r2SCAN run on tetragonal Sc2Co5SnB2 (P4/mbm, #127) finished: average QTAIM atomic volume of Sc = 9.7 Å3, average QTAIM atomic volume of Co = 12.7 Å3, average QTAIM atomic volume of Sn = 17.5 Å3, average QTAIM atomic volume of B = 8.6 Å3
r2SCAN+U run on monoclinic Sr2CrRuO6 (C2/m, #12) finished: average QTAIM atomic volume of Sr = 15.2 Å3, average QTAIM atomic volume of Cr = 7.2 Å3, average QTAIM atomic volume of Ru = 9.5 Å3, average QTAIM atomic volume of O = 11.8 Å3
r2SCAN+rVV10 run on monoclinic PdTe5 (P2/m, #10) finished: average QTAIM atomic volume of Pd = 18.6 Å3, average QTAIM atomic volume of Te = 30.7 Å3
r2SCAN+rVV10 run on tetragonal Tl2HfBr5Cl (I4mm, #107) finished: average QTAIM atomic volume of Tl = 32.1 Å3, average QTAIM atomic volume of Hf = 12.0 Å3, average QTAIM atomic volume of Br = 33.9 Å3, average QTAIM atomic volume of Cl = 30.0 Å3
r2SCAN run on hexagonal Ta7Ir6B8 (P6/m, #175) finished: average QTAIM atomic volume of Ta = 11.7 Å3, average QTAIM atomic volume of Ir = 16.8 Å3, average QTAIM atomic volume of B = 8.4 Å3
r2SCAN run on Sr2Ag2F7 (C2/m) finished: average QTAIM atomic volume of Ag = 20.4 Å3, average QTAIM atomic volume of Sr = 18.4 Å3, average QTAIM atomic volume of F = 17.6 Å3
r2SCAN run on tetragonal Zn2PCl (I-42d, #122) finished: average QTAIM atomic volume of Zn = 15.7 Å3, average QTAIM atomic volume of P = 27.6 Å3, average QTAIM atomic volume of Cl = 28.5 Å3
r2SCAN run on V3Rh3Pt2 (Immm) finished: average QTAIM atomic volume of V = 9.7 Å3, average QTAIM atomic volume of Rh = 16.2 Å3, average QTAIM atomic volume of Pt = 16.7 Å3
r2SCAN+rVV10 run on tetragonal BaIrAuSb2 (P4/nmm, #129) finished: average QTAIM atomic volume of Ba = 25.0 Å3, average QTAIM atomic volume of Ir = 24.9 Å3, average QTAIM atomic volume of Au = 24.8 Å3, average QTAIM atomic volume of Sb = 23.5 Å3
r2SCAN run on hexagonal La3Mg3PtAu2 (P-62m, #189) finished: average QTAIM atomic volume of La = 24.4 Å3, average QTAIM atomic volume of Mg = 9.0 Å3, average QTAIM atomic volume of Pt = 46.0 Å3, average QTAIM atomic volume of Au = 38.6 Å3
r2SCAN run on monoclinic Y6BSe3S2 (C2/m, #12) finished: average QTAIM atomic volume of Y = 15.7 Å3, average QTAIM atomic volume of B = 25.7 Å3, average QTAIM atomic volume of Se = 31.5 Å3, average QTAIM atomic volume of S = 27.4 Å3
r2SCAN run on tetragonal Sc2Sb (P4/nmm, #129) finished: average QTAIM atomic volume of Sc = 15.2 Å3, average QTAIM atomic volume of Sb = 39.3 Å3
r2SCAN run on rhombohedral ordered Sr0.5Ca0.5MgIn2 (R-3m, #166) finished: average QTAIM atomic volume of Sr = 22.9 Å3, average QTAIM atomic volume of Ca = 15.2 Å3, average QTAIM atomic volume of Mg = 9.1 Å3, average QTAIM atomic volume of In = 42.5 Å3
r2SCAN run on tetragonal Cu2ZnF8 (P4/mcc, #124) finished: average QTAIM atomic volume of Zn = 8.3 Å3, average QTAIM atomic volume of Cu = 8.8 Å3, average QTAIM atomic volume of F = 12.6 Å3
r2SCAN run on Na3TlY2O6 (C2/m) finished: average QTAIM atomic volume of Na = 8.4 Å3, average QTAIM atomic volume of Tl = 16.4 Å3, average QTAIM atomic volume of Y = 12.3 Å3, average QTAIM atomic volume of O = 16.3 Å3
r2SCAN+rVV10 run on monoclinic KCuInCl5 (C2/c, #15) finished: average QTAIM atomic volume of K = 21.6 Å3, average QTAIM atomic volume of Cu = 14.9 Å3, average QTAIM atomic volume of In = 14.0 Å3, average QTAIM atomic volume of Cl = 30.9 Å3
r2SCAN+rVV10 run on tetragonal Cs2(N3)Cl (P4/mbm, #127) finished: average QTAIM atomic volume of Cs = 35.4 Å3, average QTAIM atomic volume of N = 14.5 Å3, average QTAIM atomic volume of Cl = 36.9 Å3
r2SCAN+rVV10 run on Y4SiI5 (C2/m) finished: average QTAIM atomic volume of Y = 17.4 Å3, average QTAIM atomic volume of Si = 35.3 Å3, average QTAIM atomic volume of I = 45.2 Å3
r2SCAN run on tetragonal Ac2Au3Al4Ge (P-4m2, #115) finished: average QTAIM atomic volume of Ac = 25.1 Å3, average QTAIM atomic volume of Au = 33.4 Å3, average QTAIM atomic volume of Al = 10.1 Å3, average QTAIM atomic volume of Ge = 26.1 Å3
r2SCAN+U+rVV10 run on Fe2RuI8 (C2/m) finished: average QTAIM atomic volume of Fe = 14.1 Å3, average QTAIM atomic volume of Ru = 16.9 Å3, average QTAIM atomic volume of I = 43.7 Å3
r2SCAN run on tetragonal PaCuP2 (I4/mmm, #139) finished: average QTAIM atomic volume of Pa = 18.8 Å3, average QTAIM atomic volume of Cu = 11.8 Å3, average QTAIM atomic volume of P = 18.5 Å3
r2SCAN run on AuSn4SeS2 (P2/m) finished: average QTAIM atomic volume of Au = 27.0 Å3, average QTAIM atomic volume of Sn = 21.8 Å3, average QTAIM atomic volume of Se = 28.3 Å3, average QTAIM atomic volume of S = 25.7 Å3
r2SCAN+rVV10 run on monoclinic KTlGa2I4 (P2/m, #10) finished: average QTAIM atomic volume of K = 22.3 Å3, average QTAIM atomic volume of Tl = 33.6 Å3, average QTAIM atomic volume of Ga = 25.2 Å3, average QTAIM atomic volume of I = 50.5 Å3
r2SCAN run on cubic TiTaWIr (F-43m, #216) finished: average QTAIM atomic volume of Ti = 9.1 Å3, average QTAIM atomic volume of Ta = 13.4 Å3, average QTAIM atomic volume of W = 18.8 Å3, average QTAIM atomic volume of Ir = 21.8 Å3